[r2SCAN+rVV10 with HSE06 band edges] Nb2PS10 [P2_12_12], S-site As, site 4c at 0.17 0.11 0.6: emission width at 300 K (hole capture at charge -1) = 0.28 eV
[r2SCAN with HSE06 band edges] CuS7SnTb3 [P6_3], Sn-site Ni (remark: further charges may be stable): unpaired electrons (charge 0) = 0.00, unpaired electrons (charge -1) = 3, unpaired electrons (charge -2) = 2, unpaired electrons (charge -4) = 2
[r2SCAN+rVV10] defect chalcopyrite zinc gallium telluride(110) surface [I-4], terminated by half a plane of GaTe2, with Te beneath: surface energy = 0.6 J/m²
[r2SCAN meta-GGA] RuIr3O8 [Immm], (001) surface, ending in 2 O over RuIr3O4: surface energy = 1.6 J/m²
[r2SCAN+rVV10 with HSE06 band edges] MgHgZn2Se4 [I-42m], Li on Mg's site, in the growth that favours it most: formation energy with Fermi level at valence band top (charge +1) = 0.59 eV, formation energy with Fermi level at valence band top (charge -1) = 1.11 eV
[HSE06 hybrid DFT] Al3GaO6(0001) surface [R-3], Ga-terminated, with 3 O beneath, from the bulk band edges: ionization potential = 7.2 eV
[DD-RSH-CAM] MgS2Zn [P-4m2], Mg antisite on the Zn site (remark: further charges may be stable): transition level above valence band (+2/0) = 0.12 eV, transition level below conduction band (+2/0) = 4.59 eV
[r2SCAN meta-GGA] Ba6FO5(001) surface [C2/m], terminated by half a plane of Ba, with O2F beneath: work function = 2.7 eV